DFT results

When CuCl (Pa$\bar{3}$) is calculated with r2SCAN+rVV10, the field gradient Vzz at Cu is 5.15 10²¹ V/m², the asymmetry η of the gradient at Cu is 0.00, the quadrupole resonance frequency of ⁶³Cu is 13.70 MHz and the quadrupole coupling of ⁶³Cu is 27.40 MHz.
We ran r2SCAN+rVV10 on RbCuS (Pnma) and found that its field gradient Vzz at Cu is -9.47 10²¹ V/m², its asymmetry η of the gradient at Cu is 0.04, its quadrupole resonance frequency of ⁶³Cu is 25.18 MHz and its quadrupole coupling of ⁶³Cu is 50.36 MHz.
We ran r2SCAN+rVV10 on La$_3$Cu$_2$Si$_4$ (P$\bar{6}$2m) and found that its field gradient Vzz at Cu is 5.01 10²¹ V/m², its asymmetry η of the gradient at Cu is 0.00, its quadrupole resonance frequency of ⁶³Cu is 13.32 MHz and its quadrupole coupling of ⁶³Cu is 26.64 MHz.
We ran r2SCAN+rVV10 on Ti$_6$Cu$_2$Ag (I4/mmm) (element: Cu) and found that its field gradient Vzz at Cu is -4.21 10²¹ V/m², its asymmetry η of the gradient at Cu is 0.00, its quadrupole coupling of ⁶³Cu is 22.41 MHz and its quadrupole resonance frequency of ⁶³Cu is 11.20 MHz.
When Rb$_3$CuSi$_4$ (Pmmn) is calculated with r2SCAN+rVV10, the field gradient Vzz at Cu is -8.67 10²¹ V/m², the asymmetry η of the gradient at Cu is 0.14, the quadrupole resonance frequency of ⁶³Cu is 23.13 MHz and the quadrupole coupling of ⁶³Cu is 46.10 MHz.
When CuSe (Pa-3) is calculated with r2SCAN+rVV10, the field gradient Vzz at Cu is 8.53 10²¹ V/m², the asymmetry η of the gradient at Cu is 0.00, the quadrupole resonance frequency of ⁶³Cu is 22.67 MHz and the quadrupole coupling of ⁶³Cu is 45.35 MHz.
When RbCu$_3$S$_2$ (P$\bar{3}$m1) is calculated with r2SCAN+rVV10, the field gradient Vzz at Cu is -8.48 10²¹ V/m², the asymmetry η of the gradient at Cu is 0.02, the quadrupole resonance frequency of ⁶³Cu is 22.55 MHz and the quadrupole coupling of ⁶³Cu is 45.09 MHz.
We ran r2SCAN+rVV10 on monoclinic RbK₂CuS₂ (C2/c, monoclinic) and found that its field gradient Vzz at Cu is -11.31 10²¹ V/m², its asymmetry η of the gradient at Cu is 0.02, its quadrupole resonance frequency of ⁶³Cu is 30.08 MHz and its quadrupole coupling of ⁶³Cu is 60.16 MHz.
We ran r2SCAN+rVV10 on Y$_3$CuO$_6$ (P$\bar{1}$) and found that its field gradient Vzz at Cu is -12.54 10²¹ V/m², its asymmetry η of the gradient at Cu is 0.16, its quadrupole resonance frequency of ⁶³Cu is 33.48 MHz and its quadrupole coupling of ⁶³Cu is 66.68 MHz.
When Lu$_3$Cu$_4$Si$_4$ (Immm) is calculated with r2SCAN+rVV10, the field gradient Vzz at Cu is -2.08 10²¹ V/m², the asymmetry η of the gradient at Cu is 0.55, the quadrupole resonance frequency of ⁶³Cu is 5.81 MHz and the quadrupole coupling of ⁶³Cu is 11.07 MHz.